DFT results

1. orthorhombic RbAu3Ga2 [Pnma], r2SCAN-relaxed structure, b < c < a: PBEsol ballistic conductance per unit area across the (001) plane 0.176 ×10¹⁵ S/m², ballistic conductance per unit area across the (100) plane 0.219 ×10¹⁵ S/m², ballistic conductance per unit area across the (010) plane 0.315 ×10¹⁵ S/m², ballistic conductance per unit area across the (110) plane 0.311 ×10¹⁵ S/m², ballistic conductance per unit area across the (101) plane 0.185 ×10¹⁵ S/m², ballistic conductance per unit area across the (011) plane 0.270 ×10¹⁵ S/m²
2. clean C54-TiSi2(001), S atom (bonded to 2 H, and to Ti of the surface) of intact adsorbed H2S, adsorption density 0.64 nm⁻²: PBEsol ΔSCF on r2SCAN+rVV10 geometries (remark: its lab check passed, but had no case like this; the thin slab distorts; the surface is metastable, as it has a lower form; at best metastable, as a reacted form is lower) EB(S 2p3/2) (EF = 0, calibrated to one experimental line) 164.23 eV
3. o-hafnium oxide [Pca2_1], Ta_Hf–C_O pair, net charge -1, oxygen site of coordination number 4, defect symmetry C1: RPBE at r2SCAN's lattice C-Ta bond distance at the defect site 1.940 angstrom
4. fragmentation of surface-bound SiClN(C(CH3)(NCH(CH3)2))(CH(CH3)2) into surface-bound SiN(C(CH3)(NCH(CH3)2))(CH(CH3)2) and one Cl adatom on silicon-terminated CoSi2(111): r2SCAN+rVV10//rev-vdW-DF2 (remark: not checked against measurements) ΔE_rxn (species adsorbed separately) -0.44 eV
5. hexagonal aluminum nitride [P6_3mc], cleavage fracture on a (10-10) plane decorated with Sc_Al substitutional defects, wurtzite-type, 1 Sc per 4 planar primitive cells (1.62 at./nm²), electrically neutral cell, fracture through the 1.79 Å gap between atomic planes, Al and N in the outermost layer of each face: r2SCAN rigid-body separation energy E_sep at a crack opening of 0.25 Å 0.553 J/m^2, rigid-body separation energy E_sep at a crack opening of 0.45 Å 1.361 J/m^2, rigid-body separation energy E_sep at a crack opening of 0.65 Å 2.197 J/m^2, rigid-body separation energy E_sep at a crack opening of 0.9 Å 3.122 J/m^2, rigid-body separation energy E_sep at a crack opening of 1.4 Å 4.416 J/m^2, rigid-body separation energy E_sep at a crack opening of 2.2 Å 5.332 J/m^2
6. gas-phase reaction Al(dmap)Cl2 → Al(CH3NCH2CH(CH3)O)Cl2 + CH3, dmap: 1-dimethylamino-2-propoxide: optB88-vdW//PBE0-D3(BJ) (remark: not checked against measurements) enthalpy change for the reaction at 298 K 303.0 kJ/mol
7. bare Ru(0001), reaction HfCp2Cl2 → Hf(C5H5)2Cl* + Cl* (HfCp2Cl2 = dichlorobis(cyclopentadienyl)hafnium) at a full inhibitor layer of bis(dimethylamino)dimethylsilane (bound by SiMe2(NMe2)2 → SiC6H17N2* + ½ H2; 1.9 per nm²), 1.57 nm² cell, gas at 10 Pa: transition-state theory on rev-vdW-DF2//r2SCAN+rVV10 (remark: not checked against measurements; an unconfirmed saddle; its electronic state is in doubt; the inhibitors move aside, over an unknown barrier; with estimated vibrations) log10 k_fwd (k_fwd in s⁻¹, adsorbed reactant) at 250 °C -0.2
8. cubic molybdenum [Im-3m], Nb_Mo center: RPBE on r2SCAN geometries (remark: not checked against measurements) solution energy of Nb relative to bulk Nb -0.37 eV
9. W2C [P-31m], interstitial Ag: RPBE on r2SCAN geometries (remark: not checked against measurements) solution energy of Ag relative to bulk Ag 6.16 eV
10. amorphous Ga2O3, O atom (neighbours Ga at 1.97 Å (which has 4 O), Ga at 2.00 Å (5 O), Ga at 2.03 Å (5 O), Ga at 2.24 Å (5 O)), defect-free, quenched sample 2: r2SCAN ΔSCF (remark: not checked against measurements; a learned potential made the glass) ΔEB(O 1s) with respect to the pristine-film O average 0.34 eV
11. wurtzite GaN doped with 8.33% Yb on the cation sites, zero stress, single Ga44Yb4N48 SQS, homogeneous polarization switching via the nonpolar h-BN-like phase: r2SCAN+rVV10 (remark: 4f levels left out) V/N_cation at the transition state 22.90 Å³, axial ratio c/a at the transition state 1.398, calculated energy band gap (at the transition state) 1.8 eV
12. hydroxylated anatase TiO2(001) with a terminal OH coverage of 4.7 per nm², in which 4.7 OH per nm² have been replaced by Cl, removal of one surface atom as TiCl4(g), simulation cell with a 1.28 nm² cross-section parallel to the surface: RPBE//r2SCAN+rVV10 (remark: not checked against measurements; an upper bound) energy of removal at the most favourable site found, using surface ligands where any are needed 2.13 eV
13. perovskite-phase SrTiO3 with Ba occupying 1 of the Sr sites in 4 formula units, (110) film clamped to the lattice of SrRuO3, space group Pm, pseudocubic axes a ≤ b, single domain at 0 K and fixed strain: PBEsol (remark: the same calculation in r2SCAN+rVV10 missed its lab check; functionals disagree over twofold along one direction; functionals give different space groups; for one orientation of the dopants; the cell is polar, so this may be a frozen ferroelectric's response; omits the quantum motion that keeps real SrTiO3 non-polar) mean static relative permittivity 252, static εr perpendicular to the film surface 108, zero-frequency relative permittivity along a 132, static dielectric constant along b 132, static k value in the c direction 492
14. dissociative attachment process e + SiHBrI2 → I⁻ + SiHBrI in the gas phase: PBE0-D3(BJ)//ωB97X-D3(BJ) (remark: not checked against measurements) 0 K thermochemical threshold energy 0.01 eV
15. alpha-Al2O3 [R-3c], interstitial H, net spin 0 μB at charge +1 and 1 μB at charge 0: r2SCAN (remark: one charge is never the lowest (negative U); from an extrapolated curve; such values missed their lab check) lattice relaxation energy in charge state 0, starting from the relaxed structure of charge state +1 4.25 eV
16. [In(C2H5O7P2)(OH)(H2O)3]− in water, octahedral, singlet, ligand bound by 2 phosphoryl O, protonated at alcohol O and phosphoryl O; ligand, in any protonation state: 1-hydroxyethane-1,1-diphosphonate: ωB97M-V/SMD//B3LYP-D4 with no outer waters lowest Wiberg bond order from In to the ligand's phosphoryl O 0.35, highest Wiberg bond order from In to the ligand's phosphoryl O 0.40, In–OH Wiberg bond index 0.59, smallest Wiberg bond order among the In–OH2 bonds 0.26, max. WBI(In–OH2) 0.29
17. hexagonal tungsten carbide [P-6m2], freestanding (0001) thin film (t = 1.85 nm), 13 atomic layers, W-terminated on both sides, T = 300 K, transport along [1-100]: RPBE on rescaled r2SCAN geometries (remark: not checked against measurements) width-normalized ballistic conductance at ΔEF = -0.2 eV 9.92 G₀/nm, width-normalized ballistic conductance at ΔEF = -0.1 eV 9.07 G₀/nm, width-normalized ballistic conductance at ΔEF = +0.1 eV 7.45 G₀/nm, width-normalized ballistic conductance at ΔEF = +0.2 eV 6.84 G₀/nm
18. gaseous GeCl3(SMe)⁻, doublet, anion of: trichloro(methanethiolato)germane: ωB97X-D3(BJ) largest angle subtended at Ge by Cl and S 103 deg
19. H loss from CH3CH* to give CH3C* and H* on the Si-terminated (10-11) facet of hexagonal-phase MoSi2: harmonic transition-state theory on r2SCAN+rVV10//rev-vdW-DF2 (remark: the same calculation in rev-vdW-DF2 missed its lab check on barriers) log₁₀ of the forward rate constant kf (s⁻¹) at 200 °C 4.4, log₁₀ of the forward rate constant kf (s⁻¹) at 300 °C 5.9, log₁₀ of the forward rate constant kf (s⁻¹) at 400 °C 7.0, log10 of the backward rate constant in site⁻¹ s⁻¹ at 300 °C and unit coverages 6.3
20. MoClBr⁺ formation from gas-phase MoClBr2 (e⁻ + MoClBr2 → MoClBr⁺ + Br + 2e⁻): CCSD(T)//ωB97X-D3(BJ) (remark: not checked against measurements) 0 K thermochemical threshold energy 11.82 eV
21. ferroelectric orthorhombic zirconia, As_Zr center: DD-RSH-CAM (remark: this method missed its lab check) charge-state transition level (-1/+1) referenced to the VBM 3.24 eV, charge-state transition level (-1/+1) under the CBM 3.23 eV
22. the gas-phase dissociative electron attachment e⁻ + SiEt3 → SiEt2 + C2H5⁻: CCSD(T)//ωB97X-D3(BJ) (remark: not checked against measurements) 0 K thermochemical threshold energy 2.72 eV
23. tetragonal tungsten disilicide [I4/mmm], isolated [110] wire in vacuum, 1.26 nm in diameter,, wire stoichiometry W14Si28, 42 atoms in the 1D unit cell: r2SCAN (remark: magnetic here, unlike the bulk, perhaps spuriously; functionals differ widely on its moments; its moments gain little, and may vanish with more k-points) maximum atomic magnetic moment 0.68 Bohr magnetons, lowest signed atom-resolved magnetic moment (positive along the largest moment) -0.02 Bohr magnetons, net magnetic moment per 42-atom cell (sum of atomic moments) 1.22 Bohr magnetons
24. HfN [Fm-3m], neutral N vacancy: optB86b-vdW on r2SCAN geometries (remark: not checked against measurements) formation energy relative to N2 3.44 eV